PET-OMAD-S (machine-learned potential) run on KNaIn₂Te₄ (I422) finished: mixing energy relative to KInTe₂ and NaInTe₂ in the I4/mcm structure = 6.040 meV per atom